Computed values

ordered Ta₀.₅Nb₀.₅MoAs₄ (P1, no. 1) was studied in r2SCAN, where its mean interatomic distance between tantalum and its 11 nearest neighbouring atoms equals 2.844 Å.
Hf₄Ta₂In₅ (C2/c, no. 15) was studied in PBE, where its mean interatomic distance between tantalum and its 11 nearest neighbouring atoms equals 3.048 Å and its mean interatomic distance between hafnium and its 11 nearest neighbouring atoms equals 3.107 Å.